{"compound": "Ge–Si bond cleavage in GeH2F-SiH3 (a cluster model of SiGe) by OH⁻ in aqueous solution", "system": "1 M etchant, 3 more waters treated explicitly, associative channel", "method": "PBE0-D3(BJ)/SMD//B3LYP-D4", "remark": "this method missed its lab check; ωB97M-V's barriers for Ge and SiGe are far above those from measured etch rates", "free energy of activation ΔG_act (25 °C, max. rise from reactants or any prior minimum) [kJ/mol]": 89.6, "log10 of the pseudo-first-order Eyring rate constant per bond in s⁻¹ at 25 °C and 1 mol/L etchant": -2.9}
{"compound": "iron substituting for indium together with added hydrogen near the amorphous HfO2/amorphous In2O3 interface", "system": "3.0 Å deep in a-In2O3, measured from interface 1", "method": "DFT (r2SCAN)", "remark": "one site in one model; this method missed its lab check", "O-H bond distance, charge state +4 [angstrom]": 0.979, "harmonic O–H stretching wavenumber in charge state +4 [1/cm]": 3495, "anharmonic O-H stretch wavenumber, charge state +4 [1/cm]": 3266, "harmonic ν(O-D) at q = +4 [1/cm]": 2544, "anharmonically corrected O-D stretch wavenumber for charge state +4 [1/cm]": 2423}
{"compound": "H2 on the hfac-covered Rh(111) surface (1.9 hfac nm⁻²)", "system": "1.57 nm² cell, hfac: hexafluoroacetylacetonate", "method": "r2SCAN+rVV10//rev-vdW-DF2", "remark": "the same calculation in rev-vdW-DF2 missed its lab check on clean surfaces; the slab's lower magnetic state isn't used", "chemisorption or physisorption energy (negative if bound) [eV]": -0.64}
{"compound": "amorphous indium zinc oxide with an atomic In:Zn ratio of 2:1", "system": "O atom (bonded to 4 In; 2.88 Å from the defect) at an O vacancy holding one H (charge -1; as H on metal; the missing O was bonded to 2 In and 2 Zn; nearest metals Zn at 1.8 Å, In at 1.8 Å, Zn at 2.3 Å, In at 2.3 Å and Zn at 3.3 Å)", "method": "LAK on r2SCAN geometries", "remark": "such values missed their lab check; a learned potential made the glass; the structure isn't a minimum in HSE06; it may ionize in a larger cell; metals trap two of the electrons, and in HSE06 such forms are almost never as stable as charge +1", "¹⁷O QCC (C_Q) [MHz]": 2.21}
{"compound": "surface-hydroxylated (0001) α-Al2O3 (areal density of bridging OH = 15.3 nm⁻²)", "system": "C atom (in a molecule with no bond to the surface; bonded to 3 H and N; one of 6 alike) of intact adsorbed ZrCp(NMe2)3, surface coverage 0.73 nm⁻²", "method": "r2SCAN on r2SCAN+rVV10 geometries", "atoms-in-molecules (AIM) charge on C in the ground state [e]": 0.37, "Bader charge on C in the core-hole state, including the charge of the hole [e]": -0.76, "Bader electrons gained by the adsorbate upon core-hole creation (overestimates the charge transfer)": 0.07, "full span of initial-state C 1s XPS shifts within the set of like atoms (highest − lowest) [eV]": 0.38}
{"compound": "bare Pt(111)", "system": "ordered monolayer of the carboxylic acid C13H10O2 (R-COOH → RCOO* + ½ H2, R = biphenyl-4-yl)", "method": "rev-vdW-DF2", "remark": "this kind of calculation missed its lab check", "packing density with the lowest energy per molecule among 3.75, 4.28 and 5 [molecules/nm²]": 5.00}
{"compound": "interstitial F near the a-Al2O3/a-InGaZn4O7 interface", "system": "0.1 Å deep in the a-Al2O3 layer measured from interface 1, with bonds to 1 Al and 1 Zn when charged +1, and to 2 Al when charged -1", "method": "DFT (r2SCAN)", "remark": "one site in one model; shallow levels aren't counted; includes a wider rearrangement of the stack; the defect moves or rebonds away from this site", "equilibrium charge state for EF = E_VBM of a-InGaZn4O7 [e]": 0.00, "charge state of lowest formation energy at the conduction band minimum of amorphous InGaZn4O7 [e]": -1}
{"compound": "GaSb", "space_group": "F-43m", "system": "uniaxial deformation normal to the (100) planes, Poisson effect suppressed", "method": "RPBE", "true tensile stress σ at ε = 36% [GPa]": 10.2, "true tensile stress σ at ε = 39% [GPa]": 10.0}
{"compound": "Al2SbAs", "space_group": "P-4m2", "system": "Sn on As's site, an ordered alloy", "method": "hybrid DFT (HSE06)", "remark": "not checked against measurements", "luminescence band width at room temperature for capture of an electron by the defect with charge 0 [eV]": 0.28}
{"compound": "low-cristobalite SiO2(101) (single-silanol coverage: 4.9 nm⁻²)", "system": "band of the symmetric Si-O stretch of O bonded to two Si (mixed with the Si-C stretch of CH2 bonded to C and Si; skeletal bend at Si bonded to C and three O; one mode per cell) at the reacting site after the step O-H* + Si(nPr)(OMe)3 → O-Si(nPr)(OMe)2* + MeOH, slab model with a cell area of 1.6 nm²", "method": "r2SCAN+rVV10", "remark": "the product may have lower forms", "mean bond distance of the stretching bonds [angstrom]": 1.615, "longitudinal interatomic force constant (Cartesian IFC) of the bond [eV/Å²]": 26.3}
{"compound": "hexagonal La2O3", "space_group": "P-3m1", "system": "Hf_La-Va_La complex, charge -3, spin 1/2, about C1 symmetry, nucleus: La with 7 O at 2.39 to 2.74 Å, 3.88 Å from the atom with the most spin", "method": "hybrid DFT (HSE06)", "remark": "not fully relaxed; probably depends on the cell's size", "spin density integrated over the atom's Voronoi cell [electrons]": 0.102, "s-orbital spin population in the atom's PAW sphere [electrons]": 0.001, "l = 1 component of the spin population in the atom's PAW sphere [electrons]": 0.004, "atomic d spin population ρd (PAW sphere) [electrons]": 0.041, "f-electron spin density integrated over the atomic PAW sphere [electrons]": 0.010}
{"compound": "amorphous mixed oxide of indium, gallium and zinc in the atomic proportions 2:2:1", "system": "O atom (neighbours Ga at 1.83 Å (which has 4 O), Ga at 1.84 Å (4 O), In at 2.27 Å (6 O)), non-defective cell, melt-quench realization 8, spectrum broadened by 1 eV, photon energies calibrated using the experimental ZnO peak", "method": "r2SCAN with a full core hole", "remark": "such values missed their lab check; a learned potential made the glass", "O K-edge XANES onset energy at σ = 0.25 Mb [eV]": 532.07, "centroid energy of the O K-edge absorption spectrum between 528 and 548 eV [eV]": 538.80, "O K-edge NEXAFS peak position (1st of 4) [eV]": 534.0, "photon energy of O K-edge absorption peak 2 of 4 [eV]": 536.2, "oxygen K-edge NEXAFS peak position (3rd peak out of 4) [eV]": 538.6, "energy position of peak 4 of 4 in the O K-edge X-ray absorption near-edge structure [eV]": 544.1}
{"compound": "Ru72Al18N10 in amorphous form", "system": "melted and then quenched", "method": "DFT (PBEsol)", "remark": "a learned potential made the glass", "g(EF) [states/(eV atom)]": 0.85}
{"compound": "β-Ga2O3, clean (010) surface", "system": "ordered monolayer of the carboxylic acid C9H18O2 (R-COOH → RCOO* + H*, R = octyl, H* on a surface anion)", "method": "BEEF-vdW on rev-vdW-DF2 geometries", "remark": "this kind of calculation missed its lab check", "packing density with the lowest energy per molecule among 1.46, 2.91 and 4.37 [molecules/nm²]": 1.46}
{"compound": "ordered Hf0.5Zr0.5O2", "space_group": "Pc", "system": "Ga_Hf-Va_O complex, polar orthorhombic phase, Hf and Zr in alternate (001) planes, charge -3, on the O site with 2 Hf at 2.04 to 2.14 Å and 1 Zr at 2.17 Å, atom: Hf with 6 O at 2.06 to 2.40 Å and 1 Ga at 2.81 Å, 2.1 Å from the defect", "method": "r2SCAN ΔSCF", "remark": "such values missed their lab check, which had only other elements; the frozen core may make Hf's shifts 10 to 20% too large", "Hf 4f core-level shift relative to the perfect crystal [eV]": -1.43, "Hf 4f initial-state CLS vs. defect-free bulk [eV]": -0.64, "screening contribution to the Hf 4f binding-energy shift with respect to the pristine crystal [eV]": -0.79}
{"compound": "the reaction Al(CH3)F* → Al(CH3)* + F* on Al-terminated NiAl(100)", "method": "harmonic transition-state theory on optB88-vdW//rev-vdW-DF2", "remark": "the same calculation in rev-vdW-DF2 missed its lab check on barriers", "decadic logarithm of the forward rate coefficient in s⁻¹ at 200 °C": 9.2, "decadic logarithm of the forward rate coefficient in s⁻¹ at 300 °C": 9.9, "decadic logarithm of the forward rate coefficient in s⁻¹ at 400 °C": 10.3, "log10 of the reverse rate constant in s⁻¹ at 300 °C, per site at unit coverages": 5.9}
{"compound": "chlorinated monoclinic HfO2(-111), with 9.2 Cl per nm²", "system": "reaction Hf(CNCH3)* + CNCH3(g) → Hf(CNCH3)2* at a top Hf atom (originally bonded to 4 O and 3 Cl), 1.31 nm² cell", "method": "HSE06-D3(BJ)//r2SCAN+rVV10", "remark": "not checked against measurements; a state may be metastable; includes the strain of a crowded layer; may include a rearrangement of the surface", "ligand uptake energy (negative = exothermic) [eV]": -0.91}
{"compound": "Mn_6 supported on β-Si3N4 (10-10) with 4.5 NH2 per nm² and 4.5 NH per nm²", "system": "not reacted with the substrate", "method": "r2SCAN+rVV10", "remark": "this method missed its lab check; its magnetic state differs between methods; the flat form isn't level", "energy difference between heaped or upright and flat-lying structures (former minus latter) [eV]": -2.14}
{"compound": "bare Ir(111) substrate", "system": "ordered monolayer of the phosphonic acid C10H6F17O3P (R-PO(OH)2 → RPO3H* + ½ H2, R = 1H,1H,2H,2H-perfluorodecyl), Γ = 3.14 molecules nm⁻², 2/cell", "method": "rev-vdW-DF2", "remark": "this kind of calculation missed its lab check; such changes were mostly too negative", "work function shift ΔΦ on coating [eV]": -0.33}
{"compound": "OH- and H-passivated Si(100)-2×1 (one of each per dimer, OH lining one side of the row and H the other)", "system": "N atom (in C3HCoNO4; bonded to H, O and Co, and to Si of the surface) of reacted Co(CO)3(NO) (turned into C3HCoNO4 (with H from the slab, on Si)), surface coverage 0.85 nm⁻²", "method": "r2SCAN on r2SCAN+rVV10 geometries", "remark": "the surface is metastable, as it has a lower form; other products may be lower; less sure, as electrons probably drifted into a level that the hole pulls down", "Bader charge on N in the core-hole state, including the charge of the hole [e]": -0.99, "Bader electrons gained by the adsorbate upon core-hole creation (overestimates the charge transfer)": 0.27}
{"compound": "bare rutile TiO2(110)", "system": "ordered monolayer of the phosphonic acid C10H6F17O3P (R-PO(OH)2 → RPO3H* + H*, R = 1H,1H,2H,2H-perfluorodecyl, H* on a surface anion), 2.61 molecules per nm², 1 per cell", "method": "rev-vdW-DF2", "remark": "this kind of calculation missed its lab check; sensitive to the slab's thickness", "SAM thickness (uncoated surface's top atom to molecules' top atom, H atoms excluded) [angstrom]": 10.9}
{"compound": "amorphous In-Ga oxide (In:Ga = 1:5)", "system": "O atom (neighbours Ga at 1.87 Å (which has 4 O), Ga at 1.97 Å (4 O), In at 2.27 Å (5 O), In at 2.47 Å (6 O); 1.48 Å from the defect) at an O vacancy (charge +2; the missing O was bonded to 3 Ga; nearest metals Ga at 1.6 Å, Ga at 2.0 Å, Ga at 2.1 Å, In at 2.9 Å and Ga at 3.6 Å)", "method": "r2SCAN with half a core hole", "remark": "such values missed their lab check; a learned potential made the glass", "shift in the O K-edge absorption threshold with respect to the same atom without the defect [eV]": 0.27, "E_centroid(with defect) − E_centroid(without defect) for the same atom's O K-edge absorption [eV]": -0.35}
{"compound": "La on Si's site near the interface of nitrided SiO2 on the polar faces of 4H-SiC", "system": "2.9 Å into 4H-SiC from interface 1, Si face (0001) of 4H-SiC against nitrided SiO2", "method": "TASK", "remark": "one site in one model; a metastable level in HSE06", "(+2/+1) charge transition level above the VBM of 4H-SiC [eV]": 0.22}
{"compound": "MoP", "space_group": "P-6m2", "system": "O trapped at a vacancy of Mo, O next to 2 Mo and 4 P", "method": "PBEsol on rescaled r2SCAN geometries", "remark": "not checked against measurements", "binding energy of interstitial oxygen to the vacancy excluding ZPE (positive for attraction) [eV]": 1.10, "energy released when the vacancy captures an interstitial O atom (positive if exothermic, with r²SCAN zero-point correction) [eV]": 1.12}